Calculated properties

crystal  symmetry  case  theory  remark  net reaction energy per atom removed [eV]
bulk AlF3  R-3c  etch reaction AlF3(s) + 2 NH3(g) → AlF3(NH3)2(g)  rev-vdW-DF2//r2SCAN+rVV10  only r2SCAN+rVV10 has a lab check's verdict  0.28
ZrF$_4$(s)  C2/c  etch reaction ZrF4(s) + 4 CH3OH(g) → Zr(OCH3)4(g) + 4 HF(g)  RPBE//r2SCAN+rVV10  only r2SCAN+rVV10 has a lab check's verdict  2.50
fluorinated α-Al$_2$O$_3$(0001) with 15.3×10¹⁴ F/cm²  -  reaction Al* + 3 F* + 3 HI(g) → Al vacancy + AlI3(g) + 3 HF(g) at a top Al atom (originally bonded to 3 O and 3 F), 1.37 nm² surface cell  HSE06-D3(BJ)//r2SCAN+rVV10  r2SCAN+rVV10 missed its lab check on which materials etch  5.16